Computed values

Within PBE, Ga3Ni4Nb (P4/mmm) is found to have a magnetic moment per atom of 0.00 Bohr magnetons per atom.
Within PBE, Li5CdSnBi (R3m) is found to have a magnetic moment per atom of 0.00 Bohr magnetons per atom.
Within r2SCAN, Ni2WSc2C5 (I4/mmm) is found to have a magnetic moment per atom of 0.00 Bohr magnetons per atom.
TiLi4F7 (Imm2) was studied in r2SCAN+U (remark: the magnetic order is undecided), where its magnetic moment per atom equals 0.08 Bohr magnetons per atom.
Cu4Pt3Pd4 (R-3m) was studied in r2SCAN (remark: the magnetic order is undecided), where its magnetic moment per atom equals 0.10 Bohr magnetons per atom.
Within PBE, SnGaCo4Nb2 (R-3m) is found to have a magnetic moment per atom of 0.55 Bohr magnetons per atom.
TlMn2AsTe (P4/mmm) was studied in r2SCAN+rVV10, where its magnetic moment per atom equals 0.00 Bohr magnetons per atom.
CrCs2Se2 (Cmcm) was studied in PBE, where its magnetic moment per atom equals 0.00 Bohr magnetons per atom.